[r2SCAN+rVV10] Bi₂STe₂ (R3m, rhombohedral): distance between the nearest bismuth and sulfur atoms = 2.79 Å, distance between the nearest bismuth and tellurium atoms = 3.03 Å
[r2SCAN+rVV10] GeSe₂Sr (Pmc2₁, orthorhombic): highest phonon frequency ω_max = 265 cm-1, maximum ω_LO(Γ) = 265 cm-1, arithmetic mean of the phonon frequencies = 127 cm-1, equivalent Debye temperature for the first phonon frequency moment = 244 K, width of the largest phonon bandgap = 40 cm-1, zero-point energy correction = 23.7 meV/atom
[r2SCAN + spin-orbit coupling] InO (I4/mmm, tetragonal): intrinsic thermopower at 600 K with a scattering rate proportional to the density of states = -881 μV/K, intrinsic thermopower at 900 K with a scattering rate proportional to the density of states = -592 μV/K
[r2SCAN + spin-orbit coupling] CuSSe₂SrY (Cmcm, orthorhombic), free holes: 300 K Seebeck coefficient when doped to 1e+18 carriers per cubic centimeter = 491 μV/K, 300 K Seebeck coefficient when doped to 1e+19 carriers per cubic centimeter = 300 μV/K, 300 K Seebeck coefficient when doped to 1e+20 carriers per cubic centimeter = 148 μV/K, 300 K Seebeck coefficient when doped to 1e+21 carriers per cubic centimeter = 62 μV/K